First-principles data

Mg3Pt2Ag (P4/mmm) by BEEF-vdW → density of states within about 0.2 eV of the Fermi energy 0.319 states/eV per atom
CaPRh (P6₃/mmc) by DFT (PBEsol) → density of states within about 0.2 eV of the Fermi energy 0.667 states/eV per atom, VRH shear modulus G 32.83 GPa, VRH Young's modulus 88.63 GPa, elastic constant C11 200.2 GPa, elastic constant C12 146.3 GPa, elastic constant C13 51.77 GPa
Au₂NSr₄ (I4/mmm) by r2SCAN meta-GGA → density of states within about 0.2 eV of the Fermi energy 0.450 states/eV per atom
Sn₅Sr (P6/mmm) by HSE06 hybrid DFT → density of states within about 0.2 eV of the Fermi energy 0.393 states/eV per atom